According to DFT (PBEsol), aluminum-site germanium (Ge_Al) (14-fold site) in Al2 Cu1 Ir1 in Cmme (1 of 24 replaced) has a ΔE_sub of 1.71 eV.